Simulation summary

Mg2Li (0001) surface (No. 194), 7.6 Å film
functional: PBE+D3(BJ)
work function: 3.83 eV

rock-salt lead(II) telluride (001) surface, 16.1 Å film
functional: GGA-PBEsol
E_vac − E_CBM: 3.82 eV
measured: PbTe (Fm-3m): electron affinity = 4.6 eV

alpha-cristobalite SiO2 (P43212), (001) surface, 8.6 Å film
functional: HSE06@PBE
ionization potential (IP): 9.27 eV
measured: SiO2 (amorphous): ionisation energy = 9.4 eV

bcc molybdenum, In_Mo defect, 1 in 32
functional: PET-OMAD-S (machine-learned potential)
substitutional energy: 1.04 eV

Na4KCl5 (No. 71), H_i^{0} defect, 30-atom cell
functional: r²SCAN
total spin moment ms of the cell: 1 μB
largest atomic spin magnetic moment: 0.348 μB

GeSi2 (001) surface (No. 12), 19.2 Å film, hydrogen-capped
functional: vdW-DF-cx
E_vac − E_CBM: 3.71 eV

Ti2Hf2C3N (No. 166)
functional: r²SCAN+rVV10
N(E) within ~0.4 eV of EF: 0.142 states/eV per atom

TaTiC2 (No. 123)
functional: PET-OMat-S (machine-learned potential)
heat of formation: -0.82 eV atom⁻¹

MnS (R-3m), P substituting for S, 1 in 14
functional: MACE-MPA-0 (machine-learned potential)
substitutional energy: 0.62 eV

Co2NiSi6 (100) surface (No. 71), 3.8 Å film
functional: PET-MAD-S 1.6 (machine-learned potential)
surface formation energy: 1.75 J/m2

cubic aluminium antimonide, Al_Sb^{0} defect, 32-atom cell
functional: GGA-PBEsol
remark: doubtful
total spin moment ms of the cell: 0.211 μB
largest atomic spin magnetic moment: 0.013 μB

Zr4CN3 (No. 10), Se_N defect (site 1 of 3), 1 in 12
functional: PET-OMAD-S (machine-learned potential)
substitutional energy: 3.40 eV

palmierite-type Sr3P2O8
functional: HSE
calculated widest gap in the density of states around EF: 7.326 eV
calculated HOMO-LUMO energy gap ΔEHL: 7.326 eV

GeSiO4 (Cmmm), Ag substituting for Si, 1 in 4
functional: mBJ
total spin moment ms of the cell: 1 μB
largest atomic spin magnetic moment: 0.384 μB

ZnMgSiO4 (No. 74), Cu_Zn defect, 1 in 4
functional: r²SCAN+rVV10
total spin moment ms of the cell: 1 μB
largest atomic spin magnetic moment: 0.681 μB

Ga3P2As (11-20) surface (No. 156), 7.8 Å film
functional: GGA-PBEsol
ionization potential (IP): 5.21 eV

Sn2Si3Ge11 (No. 6)
functional: DFT-LDA
heat of formation: 0.06 eV atom⁻¹

InAlGa2P4 (No. 6)
functional: MACE-MPA-0 (machine-learned potential)
average volume per atom: 22.3 Å³ per atom

FeCo3 (No. 221)
functional: PET-OMat-S (machine-learned potential)
average volume per atom: 11.1 Å³ per atom

BaFe2PAs (I4mm)
functional: PET-OMat-S (machine-learned potential)
arithmetic mean of the Voigt and Reuss shear moduli: 44.25 GPa
polycrystalline Young's modulus (Hill): 111.9 GPa
C11: 143.0 GPa
C12: 45.96 GPa
C13: 51.67 GPa
C33: 127.8 GPa

Zn2TiO4 (P4322), neutral Zn vacancy (6-fold site), 28-atom cell
functional: r²SCAN
average outward displacement of the defect's nearest neighbors: 0.115 Å
maximum host-atom displacement Δr_max: 0.154 Å

NiCoFe2 (No. 44)
functional: DFT-LDA
N(E) within ~0.2 eV of EF: 1.229 states/eV per atom
average electron speed at the Fermi level: 2.266 10⁵ m/s
spin polarization near the Fermi level: -12.79 %
largest atomic spin magnetic moment: 2.158 μB

GaAlInSc2N5 (No. 8)
functional: vdW-DF-cx
remark: doubtful: it includes the strain energy of another functional's geometry
mixing energy relative to Sc2InAl2N5 and Sc2InGa2N5 in the Cm structure: -1.381 meV/atom

Sn3Zr2Se10 (No. 12)
functional: DFT-LDA
N(E) within ~0.4 eV of EF: 0.226 states/eV per atom

Mo2TiWTe8 (No. 156), Ti_Mo^{0} defect (site 1 of 2), 36-atom cell
functional: vdW-DF-C09
N(E) within ~0.4 eV of EF: 0.433 states/eV per atom

cubic Laves phase V2Hf, Va_Hf^{0} defect, 24-atom cell
functional: GGA-PBEsol
N(E) within ~0.4 eV of EF: 1.444 states/eV per atom

chromium monosilicide (No. 198)
functional: GGA-PBEsol
N(E) within ~0.2 eV of EF: 0.981 states/eV per atom
spin polarization near the Fermi level: 14.45 %
largest atomic spin magnetic moment: 0.572 μB

B33 NiHf (010) surface, 14.6 Å film
functional: PET-OMAD-S (machine-learned potential)
surface formation energy: 1.62 J/m2

molybdenum mononitride (110) surface (No. 139), 6.0 Å film
functional: PET-MAD-S 1.6 (machine-learned potential)
surface formation energy: 2.11 J/m2

WMoN2 (P3m1), (11-20) surface, 4.4 Å film
functional: PET-OMAD-S (machine-learned potential)
surface formation energy: 1.64 J/m2

Ca3GeS (No. 62), N_S defect, 12.5% N
functional: GGA-PBEsol
remark: doubtful
total spin moment ms of the cell: 0.491 μB
largest atomic spin magnetic moment: 0.036 μB

TaGaBa2O6 (No. 225), In_Ba defect, 1 in 8
functional: B3LYP
calculated widest gap in the density of states around EF: 2.797 eV
calculated HOMO-LUMO energy gap ΔEHL: 1.341 eV
total spin moment ms of the cell: 0.988 μB
largest atomic spin magnetic moment: 0.513 μB